{"formula": "VNi4Ir", "sg": "C2/m", "xc": "DFT-r2SCAN", "V 3d electron count per atom (filled states)": 3.9, "occupied V 3d band center relative to the Fermi level [eV]": -2.67, "Ni 3d electron count per atom (filled states)": 8.8, "occupied Ni 3d band center relative to the Fermi level [eV]": -2.26, "Ir 5d electron count per atom (filled states)": 8.0, "occupied Ir 5d band center relative to the Fermi level [eV]": -4.04}
{"formula": "orthorhombic Pr3Ni", "sg": "Pnma, #62", "xc": "DFT-r2SCAN", "remark": "4f levels left out", "calculated band-gap energy [eV]": 0.00}
{"formula": "monoclinic Bi2Te2S", "sg": "P21/m, #11", "xc": "r2SCAN+rVV10", "mean Bader basin volume V_Bader of Bi [Å3]": 26.2, "mean Bader basin volume V_Bader of Te [Å3]": 39.5, "mean Bader basin volume V_Bader of S [Å3]": 30.7}
{"formula": "monoclinic ZrNbSe4", "sg": "C2/m, #12", "xc": "r2SCAN+rVV10", "density of states at the Fermi level [per eV per atom]": 0.40}
{"formula": "orthorhombic MgRh6Al5", "sg": "Immm, #71", "xc": "DFT-r2SCAN", "compression modulus [GPa]": 200}
{"formula": "orthorhombic Nb4Mn3Ru", "sg": "Pmmm, #47", "xc": "DFT-r2SCAN", "C11 [GPa]": 431, "C12 [GPa]": 142, "C13 [GPa]": 139, "C22 [GPa]": 369, "C23 [GPa]": 205, "C33 [GPa]": 366}
{"formula": "Ba8RhAs3Cl4", "sg": "R-3m", "xc": "r2SCAN+rVV10", "electron effective mass [m_0]": 1.20}
{"formula": "orthorhombic Mn5Ir", "sg": "Amm2, #38", "xc": "DFT-r2SCAN", "first-neighbor distance r(Mn–Mn) [Å]": 2.56, "shortest Mn–Ir bond length [Å]": 2.66}
{"formula": "monoclinic TaCrSi4", "sg": "C2/m, #12", "xc": "DFT-r2SCAN", "optical dielectric constant (real part, 633 nm)": 20, "ε2 at 633 nm": 16}
{"formula": "cubic Ti3Cu3N", "sg": "Fd-3m, #227", "xc": "DFT-r2SCAN", "log-log slope of magnetic moment versus volume": 7.64, "B [GPa]": 176}
{"formula": "orthorhombic Ca5AsN5", "sg": "Pbcm, #57", "xc": "r2SCAN + SOC", "valence-band spin splitting [meV]": 0.00, "α (VB spin splitting) [eV Å]": 0.00, "magnitude of the conduction-band spin splitting [meV]": 0.00, "conduction-band spin-splitting coefficient α [eV Å]": 0.00}
{"formula": "tetragonal LaGa2Al2", "sg": "I4/mmm, #139", "xc": "DFT-r2SCAN", "volume per atom [A^3/atom]": 20.3}
{"formula": "monoclinic YCoIn", "sg": "C2/m, #12", "xc": "DFT-r2SCAN", "C44 [GPa]": 51.5, "C55 [GPa]": 45.3, "C66 [GPa]": 58.1, "C15 [GPa]": 11.6, "C25 [GPa]": 2.0, "C35 [GPa]": -7.4}
{"formula": "triclinic C11H24N2O4", "sg": "P1, #1", "xc": "r2SCAN+rVV10", "electron effective mass [m_0]": 8.70}
{"formula": "rhombohedral Ca2Co7", "sg": "R-3m, #166", "xc": "DFT-r2SCAN", "saturation magnetic polarisation Js [T]": 1.02, "Fermi-level spin polarization [%]": -44}
{"formula": "orthorhombic ScRuRhGa", "sg": "Pmmm, #47", "xc": "DFT-r2SCAN", "volume-specific absorption cross-section σ_abs/V of a small sphere in H₂O (400–700 nm) [μm²/μm³]": 13, "volume-specific absorption cross-section σ_abs/V of a small sphere in H₂O (700–1350 nm) [μm²/μm³]": 8.2}
{"formula": "orthorhombic CaY2S4", "sg": "Pnma, #62", "xc": "DFT-r2SCAN", "electron effective mass [m_0]": 0.60}
{"formula": "tetragonal Ta3W", "sg": "P4/mmm, #123", "xc": "DFT-r2SCAN", "C11 [GPa]": 324, "C12 [GPa]": 184, "C13 [GPa]": 180, "C33 [GPa]": 324, "C44 [GPa]": 68.4, "C66 [GPa]": 70.4}
{"formula": "rhombohedral Cs4MnF6", "sg": "R-3c, #167", "xc": "r2SCAN+U", "Mn atomic magnetic moment μ(Mn) [Bohr magnetons]": 4.29}
{"formula": "hexagonal Y4C2SbS", "sg": "P-6m2, #187", "xc": "DFT-r2SCAN", "absorptive part of the interband relative permittivity at 0.5 eV": 19, "absorptive part of the interband relative permittivity at 0.75 eV": 11, "absorptive part of the interband relative permittivity at 1 eV": 5.7, "absorptive part of the interband relative permittivity at 1.25 eV": 9.8, "absorptive part of the interband relative permittivity at 1.5 eV": 10, "absorptive part of the interband relative permittivity at 2 eV": 8.2}
{"formula": "orthorhombic IrOF2", "sg": "Pca21, #29", "xc": "r2SCAN+rVV10", "principal EFG component Vzz at the O site [×10²¹ V/m²]": -9.29, "ηQ(O)": 0.39, "modulus of the oxygen nuclear quadrupole coupling e²Qq/h [MHz]": 5.75, "max. NQR freq. (O) [MHz]": 1.68}
{"formula": "Ba3ScTi2O9", "sg": "P-3m1", "xc": "DFT-r2SCAN", "principal EFG component Vzz at the Sc site [×10²¹ V/m²]": -0.36, "ηQ(Sc)": 0.00, "modulus of the scandium nuclear quadrupole coupling e²Qq/h [MHz]": 1.93, "max. NQR freq. (Sc) [MHz]": 0.414, "principal EFG component Vzz at the Ti site [×10²¹ V/m²]": 0.34, "ηQ(Ti)": 0.00}
{"formula": "monoclinic CuMgO2", "sg": "P21/m, #11", "xc": "DFT-r2SCAN", "volume per atom [A^3/atom]": 9.9}
{"formula": "K2(OH)Br", "sg": "P21/m", "xc": "DFT-r2SCAN", "electron DOS effective mass [m_0]": 0.43, "conduction band effective density of states Nc at room temperature [per cm³]": 7.1e+18, "energy offset of the second conduction band from the first [eV]": 1.83, "effective mass (holes) [m_0]": 16, "valence band DOS mass [m_0]": 13, "effective density of states at the valence band edge at room temperature [per cm³]": 1.1e+21}
{"formula": "CsNp2Cl6", "sg": "C2/m", "xc": "DFT-HSE06", "calculated band-gap energy [eV]": 1.30}
{"formula": "orthorhombic KTl2I3", "sg": "Immm, #71", "xc": "r2SCAN shifted to the HSE06 gap + SOC", "na(589 nm)": 2.35, "RI at 589 nm (along b)": 2.45, "refractive index nc at 589 nm": 2.35}
{"formula": "orthorhombic NiRu3P2", "sg": "Pmc21, #26", "case": "Mössbauer signal from 99Ru nuclei", "xc": "DFT-r2SCAN", "average isomer shift relative to Ru metal [mm/s]": -0.46}
{"formula": "monoclinic La6Ni2Ru", "sg": "P21/c, #14", "xc": "DFT-r2SCAN", "ρλ product along the least favorable axis [×10⁻¹⁶ Ω m²]": 33.6}
{"formula": "tetragonal BiTaO4", "sg": "I41/a, #88", "xc": "DFT-r2SCAN", "me* in the ab plane [m_0]": 0.89, "effective electron mass in the c direction [m_0]": 18}
{"formula": "tetragonal YRh2B2", "sg": "I4/mmm, #139", "xc": "DFT-r2SCAN", "intensity reflection coefficient at 450 nm [%]": 43, "intensity reflection coefficient at 550 nm [%]": 45, "intensity reflection coefficient at 633 nm [%]": 48, "intensity reflection coefficient at 650 nm [%]": 49}
{"formula": "orthorhombic Ca2ScGaS5", "sg": "Cmc21, #36", "xc": "DFT-HSE06", "calculated minimum direct energy gap [eV]": 2.92, "calculated band gap in the presence of spin-orbit coupling [eV]": 2.76}
{"formula": "Mg4Ir2SnGe", "sg": "P-6m2", "xc": "DFT-r2SCAN", "Ir 5d electron count per atom (filled states)": 8.5, "occupied Ir 5d band center relative to the Fermi level [eV]": -2.63, "Sn 5s electron count per atom (filled states)": 1.5, "occupied Sn 5s band center relative to the Fermi level [eV]": -8.20, "Sn 5p electron count per atom (filled states)": 3.4, "occupied Sn 5p band center relative to the Fermi level [eV]": -3.46}